PBEsol (partly with r2SCAN force constants) + T-matrix and Boltzmann transport predicts that Se_O in ZnInGaO4 (#160) (ordered model, (1 Ga + 3 Zn)-coordinated O site, neutral, 1e20 defects/cm³) (remark: the same calculation in r2SCAN missed its lab check; the real, disordered material conducts heat much less well) has a defect contribution to the mean phonon scattering rate at 1.5 THz of 5.8 ns⁻¹.
PBEsol (partly with r2SCAN force constants) + T-matrix and Boltzmann transport gives Ba on In's site in bixbyite In2O3 (Ia-3) (S6-symmetric In site, charge -1, no free-carrier scattering, 1e20 defects/cm³) (remark: the same calculation in r2SCAN missed its lab check on dopants that give free carriers; the defect's scattering is probably a little low; rough, as an atom is too loosely held to be harmonic) a defect contribution to the mean phonon scattering rate at 0.5 THz of 0.047 ns⁻¹, a defect contribution to the mean phonon scattering rate at 1 THz of 4.1 ns⁻¹, a defect contribution to the mean phonon scattering rate at 1.5 THz of 12 ns⁻¹, a defect contribution to the mean phonon scattering rate at 2 THz of 35 ns⁻¹, a defect contribution to the mean phonon scattering rate at 3 THz of 67 ns⁻¹ and a defect contribution to the mean phonon scattering rate at 4 THz of 59 ns⁻¹.
r2SCAN + T-matrix and Boltzmann transport gives C on Te's site in ZnTe (F-43m) (charge -2, no free-carrier scattering, 1e20 defects/cm³) (remark: this method missed its lab check on dopants that give free carriers; the defect's scattering is probably a little low) a defect contribution to the mean phonon scattering rate at 0.5 THz of 0.16 ns⁻¹, a defect contribution to the mean phonon scattering rate at 1 THz of 2.9 ns⁻¹, a defect contribution to the mean phonon scattering rate at 1.5 THz of 31 ns⁻¹ and a defect contribution to the mean phonon scattering rate at 2 THz of 100 ns⁻¹.
HSE06 (partly with r2SCAN force constants) + T-matrix and Boltzmann transport predicts that Mn_Ga in β-Ga2O3 (#12) (octahedral Ga site, charge +1, 3 unpaired electrons, no free-carrier scattering, 1e20 defects/cm³) (remark: the same calculation in r2SCAN missed its lab check on dopants that give free carriers; the defect's scattering is probably a little low; leaves out scattering by the defect's spin or reorientation) has a defect contribution to the mean phonon scattering rate at 1.5 THz of 0.35 ns⁻¹, a defect contribution to the mean phonon scattering rate at 2 THz of 1.7 ns⁻¹, a defect contribution to the mean phonon scattering rate at 3 THz of 8.0 ns⁻¹, a defect contribution to the mean phonon scattering rate at 4 THz of 32 ns⁻¹ and a defect contribution to the mean phonon scattering rate at 6 THz of 40 ns⁻¹.
r2SCAN + T-matrix and Boltzmann transport predicts that Gd on C's site in 4H-SiC (P63mc) (4H polytype, quasi-cubic (k) C site, charge +2, 1 unpaired electron, Gd relaxed off the site, no free-carrier scattering, 1e20 defects/cm³) (remark: this method missed its lab check on dopants that give free carriers; the defect's scattering is probably a little low; leaves out scattering by the defect's spin or reorientation) has a defect contribution to the mean phonon scattering rate at 2 THz of 9.6 ns⁻¹, a defect contribution to the mean phonon scattering rate at 3 THz of 88 ns⁻¹, a defect contribution to the mean phonon scattering rate at 4 THz of 270 ns⁻¹, a defect contribution to the mean phonon scattering rate at 6 THz of 120 ns⁻¹, a defect contribution to the mean phonon scattering rate at 8 THz of 250 ns⁻¹ and a defect contribution to the mean phonon scattering rate at 12 THz of 250 ns⁻¹.
r2SCAN + T-matrix and Boltzmann transport gives Sn_As in InAs (charge +1, 2 unpaired electrons, no free-carrier scattering, 1e20 defects/cm³) (remark: this method missed its lab check on dopants that give free carriers; the defect's scattering is probably a little low; leaves out scattering by the defect's spin or reorientation; rough, as its electronic state depends on the k-points; the host's gap nearly or wholly closes in this functional; sensitive to a small gap between the defect's levels) a defect contribution to the mean phonon scattering rate at 0.5 THz of 0.27 ns⁻¹, a defect contribution to the mean phonon scattering rate at 1 THz of 19 ns⁻¹, a defect contribution to the mean phonon scattering rate at 1.5 THz of 77 ns⁻¹ and a defect contribution to the mean phonon scattering rate at 2 THz of 65 ns⁻¹.
r2SCAN + T-matrix and Boltzmann transport predicts that As_i in c-BP (charge +1, no free-carrier scattering, 1e20 defects/cm³) (remark: this method missed its lab check on dopants that give free carriers) has a defect contribution to the mean phonon scattering rate at 1.5 THz of 0.87 ns⁻¹, a defect contribution to the mean phonon scattering rate at 2 THz of 5.2 ns⁻¹, a defect contribution to the mean phonon scattering rate at 3 THz of 290 ns⁻¹, a defect contribution to the mean phonon scattering rate at 4 THz of 300 ns⁻¹, a defect contribution to the mean phonon scattering rate at 6 THz of 170 ns⁻¹ and a defect contribution to the mean phonon scattering rate at 8 THz of 140 ns⁻¹.
r2SCAN + T-matrix and Boltzmann transport gives C_O in ZnO (charge +4, C relaxed off the site, like an interstitial beside a vacancy, no free-carrier scattering, 1e20 defects/cm³) (remark: this method missed its lab check on dopants that give free carriers; the defect's scattering is probably a little low; the longest shear waves are probably too slow; rough, as an atom is too loosely held to be harmonic) a defect contribution to the mean phonon scattering rate at 0.5 THz of 46 ns⁻¹ and a defect contribution to the mean phonon scattering rate at 1 THz of 240 ns⁻¹.
PBEsol (partly with r2SCAN force constants) + T-matrix and Boltzmann transport gives Cr_In in InP (neutral, 3 unpaired electrons, 1e20 defects/cm³) (remark: the same calculation in r2SCAN missed its lab check; leaves out scattering by the defect's spin or reorientation; rough, as its electronic state depends on the k-points; sensitive to a small gap between the defect's levels) a defect contribution to the mean phonon scattering rate at 0.5 THz of 7.1 ns⁻¹, a defect contribution to the mean phonon scattering rate at 1 THz of 230 ns⁻¹, a defect contribution to the mean phonon scattering rate at 1.5 THz of 52 ns⁻¹, a defect contribution to the mean phonon scattering rate at 2 THz of 57 ns⁻¹ and a defect contribution to the mean phonon scattering rate at 3 THz of 59 ns⁻¹.
PBEsol (partly with r2SCAN force constants) + T-matrix and Boltzmann transport gives Mg_i in diamond (C) (charge -2, no free-carrier scattering, 1e20 defects/cm³) (remark: the same calculation in r2SCAN missed its lab check on dopants that give free carriers; from a small supercell, whose images affect the defect strongly) a defect contribution to the mean phonon scattering rate at 4 THz of 2.4 ns⁻¹, a defect contribution to the mean phonon scattering rate at 6 THz of 29 ns⁻¹, a defect contribution to the mean phonon scattering rate at 8 THz of 330 ns⁻¹, a defect contribution to the mean phonon scattering rate at 12 THz of 220 ns⁻¹, a defect contribution to the mean phonon scattering rate at 16 THz of 220 ns⁻¹ and a defect contribution to the mean phonon scattering rate at 24 THz of 200 ns⁻¹.
HSE06 (partly with r2SCAN force constants) + T-matrix and Boltzmann transport predicts that Au_Ga in GaAs (neutral, 2 unpaired electrons, 1e20 defects/cm³) (remark: the same calculation in r2SCAN missed its lab check; leaves out scattering by the defect's spin or reorientation; rough, as its electronic state depends on the k-points) has a defect contribution to the mean phonon scattering rate at 0.5 THz of 0.59 ns⁻¹, a defect contribution to the mean phonon scattering rate at 1 THz of 55 ns⁻¹, a defect contribution to the mean phonon scattering rate at 1.5 THz of 170 ns⁻¹, a defect contribution to the mean phonon scattering rate at 2 THz of 85 ns⁻¹, a defect contribution to the mean phonon scattering rate at 3 THz of 62 ns⁻¹ and a defect contribution to the mean phonon scattering rate at 4 THz of 68 ns⁻¹.
r2SCAN + T-matrix and Boltzmann transport predicts that P_Be in alpha-BeO (charge +1, no free-carrier scattering, 1e20 defects/cm³) (remark: this method missed its lab check on dopants that give free carriers; the defect's scattering is probably a little low) has a defect contribution to the mean phonon scattering rate at 3 THz of 410 ns⁻¹, a defect contribution to the mean phonon scattering rate at 4 THz of 240 ns⁻¹, a defect contribution to the mean phonon scattering rate at 6 THz of 110 ns⁻¹, a defect contribution to the mean phonon scattering rate at 8 THz of 120 ns⁻¹, a defect contribution to the mean phonon scattering rate at 12 THz of 160 ns⁻¹ and a defect contribution to the mean phonon scattering rate at 16 THz of 190 ns⁻¹.
PBEsol (partly with r2SCAN force constants) + T-matrix and Boltzmann transport gives P_O in tetragonal rutile SnO2 (charge +3, P relaxed off the site, like an interstitial beside a vacancy, no free-carrier scattering, 1e20 defects/cm³) (remark: the same calculation in r2SCAN missed its lab check on dopants that give free carriers; the defect's scattering is probably a little low) a defect contribution to the mean phonon scattering rate at 1.5 THz of 74 ns⁻¹, a defect contribution to the mean phonon scattering rate at 2 THz of 200 ns⁻¹, a defect contribution to the mean phonon scattering rate at 3 THz of 160 ns⁻¹, a defect contribution to the mean phonon scattering rate at 4 THz of 200 ns⁻¹, a defect contribution to the mean phonon scattering rate at 6 THz of 170 ns⁻¹ and a defect contribution to the mean phonon scattering rate at 8 THz of 190 ns⁻¹.
PBEsol (partly with r2SCAN force constants) + T-matrix and Boltzmann transport gives interstitial Fe in zinc-blende ZnSe (F-43m) (charge +1, 3 unpaired electrons, no free-carrier scattering, 1e20 defects/cm³) (remark: the same calculation in r2SCAN missed its lab check on dopants that give free carriers; the defect's scattering is probably a little low; leaves out scattering by the defect's spin or reorientation) a defect contribution to the mean phonon scattering rate at 0.5 THz of 0.21 ns⁻¹, a defect contribution to the mean phonon scattering rate at 1 THz of 11 ns⁻¹, a defect contribution to the mean phonon scattering rate at 1.5 THz of 66 ns⁻¹, a defect contribution to the mean phonon scattering rate at 2 THz of 49 ns⁻¹ and a defect contribution to the mean phonon scattering rate at 3 THz of 43 ns⁻¹.
HSE06 (partly with r2SCAN force constants) + T-matrix and Boltzmann transport predicts that As_Al in AlN (charge -1, 1 unpaired electron, no free-carrier scattering, 1e20 defects/cm³) (remark: the same calculation in r2SCAN missed its lab check on dopants that give free carriers; the defect's scattering is probably a little low; leaves out scattering by the defect's spin or reorientation; from a small supercell, whose images affect the defect strongly) has a defect contribution to the mean phonon scattering rate at 2 THz of 3.8 ns⁻¹, a defect contribution to the mean phonon scattering rate at 3 THz of 250 ns⁻¹, a defect contribution to the mean phonon scattering rate at 4 THz of 200 ns⁻¹, a defect contribution to the mean phonon scattering rate at 6 THz of 150 ns⁻¹, a defect contribution to the mean phonon scattering rate at 8 THz of 140 ns⁻¹ and a defect contribution to the mean phonon scattering rate at 12 THz of 150 ns⁻¹.